Computed values

glassy Ga2O3, one Kr atom, guest stationary in the most stable position of one cell, its centre 2.38 Å from the nearest atom of the empty glass, nearest guest–host pair Kr–O at 2.68 Å / r²SCAN+rVV10 (remark: a learned potential made the glass) / QTAIM charge of Kr: 0.01 e / maximum displacement d_max of any glass atom: 0.52 Å / glass deformation energy E_def: 0.46 eV